Relaxed structures from a DFT study of Al on Hf's site in HfO2 (Pca21)

They can include metastable forms and reference structures, such as a clean host or a free molecule. Learned potentials proposed many of the starting structures, and made any amorphous part.

A periodic cell (AlHf47O96, charge -1), relaxed in HSE06:
144
Lattice="-5.2461 -10.0602 5.0588 -5.2461 5.0301 -10.1176 5.2461 -5.0301 -10.1176" pbc="T T T"
Hf -0.142 -1.176 -17.701
O -1.42 -4.83 -16.456
O -1.421 0.176 -16.445
O -0.713 -2.175 -15.906
O -3.322 -2.888 -15.845
Hf -2.458 -6.186 -15.185
Hf 0.168 -3.857 -15.191
Hf -2.471 -1.177 -15.202
O -3.854 -0.2 -13.966
O -3.835 -5.222 -13.9
O -1.218 -4.83 -13.912
O -1.221 0.184 -13.917
O -4.523 -7.882 -13.355
O -1.914 -7.198 -13.388
O 0.706 -2.853 -13.401
O -1.933 -2.164 -13.366
O -4.553 -2.868 -13.347
Hf -0.176 -6.194 -12.658
Hf -2.808 1.166 -12.671
Hf -2.774 -8.869 -12.624
Hf -5.411 -6.202 -12.635
Hf -2.798 -3.86 -12.632
Hf 2.443 -3.859 -12.648
Hf -0.176 -1.188 -12.637
O -4.035 -10.236 -11.374
O -1.414 -9.875 -11.365
O -4.041 -5.214 -11.367
O 1.206 -5.223 -11.429
O -1.416 -4.841 -11.356
O 3.847 -4.831 -11.389
O -4.034 -0.189 -11.412
O -1.417 0.192 -11.387
O -0.713 -7.212 -10.875
O 1.905 -2.833 -10.893
O -3.317 2.168 -10.853
O -3.314 -7.884 -10.801
O -5.96 -7.212 -10.835
O -3.338 -2.855 -10.837
O -5.962 -2.166 -10.831
O -0.705 -2.181 -10.841
Hf -2.451 -11.231 -10.107
Hf -5.071 -8.887 -10.104
Hf 2.816 -6.185 -10.121
Hf -5.073 -3.851 -10.106
Hf 0.183 -3.902 -10.071
Hf -2.438 -1.184 -10.128
Hf -5.071 1.167 -10.126
Hf 0.174 -8.814 -10.041
Hf -2.393 -6.21 -10.047
O 1.592 -5.045 -9.001
O -3.829 -0.192 -8.871
O -6.453 0.191 -8.865
O -1.215 0.178 -8.852
O -3.834 -10.245 -8.846
O -1.21 -9.868 -8.835
O -3.807 -5.206 -8.841
O -6.452 -4.852 -8.85
O -1.096 -4.949 -8.787
O 4.125 -4.862 -8.849
O -1.909 -12.237 -8.316
O -4.537 -7.882 -8.304
O -7.161 -7.203 -8.305
O 3.351 -7.188 -8.312
O -4.537 -2.864 -8.298
O 0.72 -2.822 -8.314
O -7.168 -2.167 -8.31
O -1.908 -2.2 -8.332
O -4.523 2.172 -8.331
O 0.671 -7.735 -8.249
O -1.889 -7.2 -8.235
Hf -0.175 -11.234 -7.57
Hf -2.79 -8.882 -7.569
Hf 2.409 -8.808 -7.564
Hf -5.412 -6.201 -7.578
Hf -8.035 -3.857 -7.586
Hf -2.753 -3.882 -7.575
Hf 2.454 -3.88 -7.601
Hf -5.419 -1.17 -7.598
Hf -0.171 -1.181 -7.586
Hf -2.789 1.17 -7.595
Al -0.336 -6.335 -7.41
O 1.118 -5.298 -6.469
O -4.051 -10.24 -6.317
O 1.194 -10.24 -6.31
O -1.427 -9.889 -6.31
O -9.271 -5.218 -6.323
O -4.04 -5.222 -6.312
O -1.426 -4.906 -6.326
O -6.655 -4.836 -6.318
O -4.031 -0.188 -6.343
O -1.413 0.183 -6.322
O -0.701 -12.234 -5.774
O -3.339 -7.898 -5.762
O -5.945 -7.195 -5.778
O -0.717 -7.217 -5.779
O -3.318 -2.873 -5.779
O 1.906 -2.906 -5.769
O -8.567 -2.848 -5.791
O -5.946 -2.157 -5.781
O -0.719 -2.203 -5.802
O -3.335 2.182 -5.802
Hf 0.188 -13.915 -5.051
Hf -5.081 -8.887 -5.05
Hf -7.691 -6.208 -5.051
Hf 0.156 -3.929 -5.134
Hf -5.075 -3.847 -5.055
Hf -2.448 -1.183 -5.057
Hf -2.467 -11.253 -5.048
Hf 0.15 -8.883 -5.043
Hf -2.464 -6.212 -5.048
O -3.836 -10.239 -3.789
O -1.216 -9.873 -3.779
O -9.036 -5.206 -3.784
O -3.836 -5.214 -3.775
O -6.44 -4.839 -3.784
O -1.219 -4.842 -3.799
O -3.838 -0.183 -3.823
O -1.202 0.175 -3.801
O -1.905 -12.242 -3.259
O -7.149 -7.205 -3.252
O 0.705 -2.871 -3.277
O -4.533 -2.845 -3.258
O -4.543 -7.886 -3.236
O -1.921 -7.207 -3.244
O -1.923 -2.164 -3.242
Hf -2.796 -8.889 -2.516
Hf -5.409 -6.189 -2.504
Hf -0.184 -6.207 -2.531
Hf -2.801 -3.848 -2.514
Hf -0.157 -1.194 -2.535
O -4.037 -10.261 -1.257
O -1.423 -9.883 -1.253
O -1.415 -4.846 -1.27
O -4.044 -5.194 -1.231
O -3.332 -7.881 -0.715
O -5.956 -7.206 -0.715
O -3.322 -2.851 -0.702
O -0.68 -2.18 -0.74
Hf -2.461 -11.262 0.004
Hf -5.075 -8.886 0.006
Hf -2.463 -6.181 0.017
O -3.827 -10.245 1.266
O -3.835 -5.154 1.295
O -4.532 -7.876 1.802

A periodic cell (AlHf47O96, charge -1), relaxed in HSE06:
144
Lattice="-5.2461 -10.0602 5.0588 -5.2461 5.0301 -10.1176 5.2461 -5.0301 -10.1176" pbc="T T T"
Hf -0.228 -1.181 -17.638
O -1.413 -4.837 -16.429
O -1.524 0.086 -16.374
O -3.294 -2.702 -15.837
O -0.733 -2.17 -15.83
Hf -2.452 -6.199 -15.16
Hf 0.168 -3.849 -15.167
Al -2.288 -1.303 -15
O -3.742 -0.264 -14.051
O -3.814 -5.208 -13.898
O -1.196 -4.855 -13.906
O -1.199 0.121 -13.913
O -4.529 -7.876 -13.375
O -1.91 -7.21 -13.365
O 0.725 -2.87 -13.364
O -1.905 -2.191 -13.374
O -4.547 -2.884 -13.312
Hf -5.419 -6.197 -12.653
Hf 2.469 -3.858 -12.65
Hf -2.779 1.106 -12.717
Hf -2.805 -8.887 -12.634
Hf -0.161 -6.207 -12.638
Hf -2.774 -3.852 -12.631
Hf -0.157 -1.189 -12.641
O -4.063 -10.236 -11.376
O -1.416 -9.873 -11.376
O -4.037 -5.222 -11.371
O 1.227 -5.214 -11.401
O -1.404 -4.852 -11.381
O 3.851 -4.839 -11.377
O -4.016 -0.194 -11.428
O -1.402 0.189 -11.388
O -5.961 -7.225 -10.859
O 1.93 -2.851 -10.861
O -3.34 -7.895 -10.832
O -0.702 -7.202 -10.829
O -3.319 -2.866 -10.817
O -5.944 -2.157 -10.841
O -0.708 -2.177 -10.843
O -3.321 2.157 -10.843
Hf -2.447 -11.232 -10.107
Hf -5.12 -8.912 -10.104
Hf 0.184 -8.878 -10.094
Hf -2.465 -6.211 -10.114
Hf 2.803 -6.193 -10.121
Hf 0.191 -3.855 -10.113
Hf -5.078 -3.848 -10.116
Hf -2.441 -1.172 -10.118
Hf -5.062 1.18 -10.123
O 1.422 -5.216 -8.892
O -1.219 -4.826 -8.855
O -3.831 -0.18 -8.873
O -1.205 0.187 -8.854
O -3.824 -10.255 -8.849
O -1.201 -9.872 -8.849
O -3.844 -5.221 -8.846
O -6.458 -4.844 -8.848
O 4.039 -4.834 -8.822
O -6.446 0.195 -8.848
O 0.72 -2.822 -8.359
O -1.895 -12.229 -8.312
O -4.561 -7.908 -8.305
O 0.702 -7.875 -8.292
O -7.156 -7.228 -8.328
O -1.944 -7.203 -8.318
O 3.334 -7.203 -8.337
O -4.551 -2.85 -8.311
O -7.161 -2.169 -8.308
O -1.923 -2.16 -8.303
O -4.552 2.177 -8.291
Hf -0.156 -11.212 -7.563
Hf -2.793 -8.891 -7.583
Hf -5.426 -6.215 -7.581
Hf -0.189 -6.181 -7.586
Hf -8.042 -3.852 -7.583
Hf -2.808 -3.849 -7.586
Hf -5.422 -1.162 -7.588
Hf -0.16 -1.177 -7.586
Hf -2.801 1.18 -7.587
Hf 2.451 -8.811 -7.514
Hf 2.445 -3.891 -7.537
O 1.036 -5.04 -6.467
O -4.033 -10.248 -6.318
O 1.216 -10.179 -6.293
O -1.411 -9.869 -6.323
O -9.281 -5.216 -6.322
O -4.072 -5.208 -6.317
O -1.498 -4.853 -6.316
O -6.677 -4.846 -6.319
O -4.035 -0.179 -6.334
O -1.413 0.2 -6.322
O -0.691 -12.224 -5.771
O -3.34 -7.883 -5.791
O -5.953 -7.195 -5.769
O -0.723 -7.183 -5.777
O -8.583 -2.841 -5.789
O -3.346 -2.847 -5.779
O 1.905 -2.817 -5.779
O -5.959 -2.167 -5.782
O -0.712 -2.173 -5.795
O -3.331 2.182 -5.779
Hf -5.076 -8.886 -5.059
Hf -7.713 -6.218 -5.052
Hf -2.476 -6.203 -5.053
Hf -5.09 -3.851 -5.052
Hf 0.173 -3.873 -5.071
Hf -2.447 -1.172 -5.065
Hf 0.172 -13.923 -5.042
Hf -2.441 -11.233 -5.041
Hf 0.213 -8.809 -5.031
O -3.824 -10.223 -3.793
O -1.196 -9.855 -3.798
O -9.081 -5.212 -3.789
O -3.834 -5.208 -3.784
O -6.458 -4.844 -3.789
O -1.2 -4.848 -3.796
O -3.821 -0.192 -3.802
O -1.198 0.179 -3.792
O -4.533 -7.873 -3.253
O -1.91 -7.196 -3.25
O -1.903 -2.177 -3.257
O -1.915 -12.225 -3.242
O -7.161 -7.2 -3.242
O -4.534 -2.859 -3.246
O 0.721 -2.902 -3.238
Hf -0.147 -6.2 -2.552
Hf -2.785 -8.875 -2.523
Hf -5.416 -6.196 -2.522
Hf -2.784 -3.853 -2.523
Hf -0.151 -1.196 -2.531
O -4.035 -10.229 -1.265
O -1.405 -9.87 -1.263
O -4.029 -5.211 -1.25
O -1.396 -4.833 -1.266
O -3.32 -7.877 -0.71
O -5.947 -7.197 -0.721
O -3.325 -2.848 -0.726
O -0.696 -2.17 -0.731
Hf -2.448 -11.233 0
Hf -5.072 -8.877 0.007
Hf -2.443 -6.182 0.018
O -3.832 -10.255 1.269
O -3.817 -5.191 1.297
O -4.536 -7.878 1.811
